First-principles data

crystal	symmetry	case	theory	remark	result
ferroelectric sodium nitrite	-	+0.75% shear strain between [010] and [100]	PET-MAD-S 1.6 (machine-learned potential)	-	E_strained − E_unstrained 0.079 meV per atom; shearing stress (τ) 0.169 GPa
body-centered tetragonal indium metal	-	+1% biaxial strain in the (110) plane	DFT-r2SCAN	doubtful	E_strained − E_unstrained -0.288 meV per atom
wurtzite BP	P63mc	-1.2% biaxial strain in the (11-20) plane	GFN1-xTB (tight binding)	-	E_strained − E_unstrained 4.545 meV per atom; half-trace of the in-plane stress tensor (compression negative) -5.161 GPa
aluminium	-	+1.5% biaxial strain in the (001) plane	DFT-r2SCAN	doubtful: the k-mesh, or the interpolation on it, may be too coarse	E_strained − E_unstrained 4.643 meV per atom; half-trace of the in-plane stress tensor (compression negative) 2.911 GPa